First-principles data

Compound  Case  Functional  Remark  Result
Si$_{32}$C$_{16}$O$_{48}$H$_{32}$ model of organosilicate glass (SiCOH) in which one bridge in four is CH$_2$  reaction Si-O + CH3OH → Si-OCH3 + H-O of one molecule with one Si-O bond, in the final state after cleaving one typical 1.62 Å bond of a 143° Si–O–Si bridge, attacked Si center with 3 O and 1 C ligands, leaving O linked to 2 Si  r²SCAN+rVV10  the glass is a bond-switching model; other bonds change too  distance from the attacked Si to the leaving O 2.72 Å; distance from the attacked Si to the molecule's O 1.68 Å; distance from the molecule's O to the transferred H 3.32 Å; distance from the leaving O to the transferred H 0.96 Å
Si$_{40}$O$_{70}$ model of amorphous SiOₓ with x = 1.75  reaction Si-O + HCl → Si-Cl + H-O of one molecule with one Si-O bond, at one 1.65 Å bond picked for a low transition state, with the attacked Si bonded to 3 O and 1 Si, and the leaving O to 2 Si at an angle of 135° to the bond, in the product  r²SCAN+rVV10  the glass is a bond-switching model  distance from the attacked Si to the leaving O 3.10 Å; distance from the attacked Si to the molecule's Cl 2.06 Å; distance from the molecule's Cl to the transferred H 3.22 Å; distance from the leaving O to the transferred H 0.97 Å